Computed values

Q: What does DFT (r2SCAN) give for the (110) surface of UNi4Sn (space group F-43m) (ending in half a plane of Ni over UNi2Sn)?
A: The work function is 4.2 eV.

Task: estimate the DFT (r2SCAN) result for the (10-10) surface of NdMgGa (space group P-62m) (ending in NdMgGa over Mg).
Answer: work function 3.2 eV

Q: What does DFT (r2SCAN) give for a (101)-oriented surface of Th2AlH4 (space group I4/mcm) (terminated by a half layer of H, with H beneath)?
A: The work function is 3.0 eV.

Task: estimate the DFT (r2SCAN) result for a (20-1)-oriented surface of Zr3Fe (space group C2/m) (Zr-terminated, with ZrFe beneath).
Answer: work function 3.2 eV

Task: estimate the DFT (r2SCAN) result for a (011)-oriented surface of Ru7IrO16 (space group Immm) (terminated by a half layer of Ru, with O and IrO2 beneath).
Answer: work function 5.2 eV

Task: estimate the DFT (r2SCAN) result for a (0001)-oriented surface of ordered V2Ga0.5Al0.5N (space group P-6m2) (terminated by a half layer of Ga, with V beneath).
Answer: work function 4.7 eV

Q: What does DFT (r2SCAN) give for a (10-11)-oriented surface of LaIr3B2 (space group P6/mmm) (Ir-terminated, with B beneath)?
A: The work function is 4.0 eV.

Task: estimate the DFT (r2SCAN) result for a (001)-oriented surface of PbPt2O4 (space group P-1) (terminated by a half layer of Pt, with Pb beneath).
Answer: work function 4.7 eV

Task: estimate the DFT (r2SCAN) result for a (001)-oriented surface of niobium dioxide (NbO2) (space group P21/c) (O-terminated, with O and Nb beneath).
Answer: work function 4.5 eV

Task: estimate the DFT (r2SCAN) result for the (10-11) surface of Pr5Sn3 (space group P63/mcm) (ending in half a plane of Pr over Sn, Pr, PrSn, Pr, Sn and 2 Pr).
Answer: work function 3.1 eV

Task: estimate the DFT (r2SCAN) result for a (011)-oriented surface of MnP-type palladium monosilicide (space group Pnma) (Si-terminated, with Pd beneath).
Answer: work function 4.8 eV

Task: estimate the DFT (r2SCAN) result for a (010)-oriented surface of Eu2SiN3 (space group Cmce) (Eu-terminated, with N beneath).
Answer: work function 1.8 eV

Q: What does DFT (r2SCAN) give for a (10-11)-oriented surface of NiPt2Ag (space group R-3m) (terminated by a half layer of Ni, with Pt beneath)?
A: The work function is 5.0 eV.

Task: estimate the DFT (r2SCAN) result for a (11-21)-oriented surface of ZrRhSn (space group P-62m) (Rh-terminated, with Sn beneath).
Answer: work function 4.5 eV

Q: What does DFT (r2SCAN) give for a (001)-oriented surface of CaLaIr2Ga (space group Imm2) (Ca-terminated, with Ir2Ga beneath)?
A: The work function is 2.2 eV.

Task: estimate the DFT (r2SCAN) result for a (10-10)-oriented surface of ErAgPb (space group P-62m) (Pb-terminated, with Er beneath).
Answer: work function 4.2 eV